First-principles data

Task: estimate the HSE06 + one-dimensional multiphonon theory result for the vacancy-oxygen pair (VSi–OC) in 4H-carborundum (P63mc) (on the hexagonal site of C and the quasi-cubic site of Si, net spin 2 μB at charge 0 and 1 μB at charge -1) (remark: from an extrapolated curve; other routes probably dominate; such values missed their lab check badly, and real capture can be far faster).
Answer: direct MPE electron capture cross section at 300 K (initial charge 0) 3e-20 cm², direct MPE electron capture cross section at 150 K (initial charge 0) 2.8e-20 cm², direct MPE electron capture cross section at 450 K (initial charge 0) 4.7e-20 cm², direct multiphonon rate coefficient for electron capture at T = 300 K into the defect with initial charge q = 0 5.8e-13 cm³/s and activation energy of the electron capture cross-section near 300 K, charge state 0 0.02 eV

Task: estimate the DD-r²SCAN + one-dimensional multiphonon theory with HSE06 coupling result for cadmium incorporated on the silicon sublattice (CdSi) in beta-trisilicon tetranitride (net spin 1 μB at charge -1 and 0 μB at charge -2) (remark: from an extrapolated curve; such values missed their lab check badly, and real capture can be far faster).
Answer: direct MPE hole capture cross section at 300 K (initial charge -2) 2e-16 cm²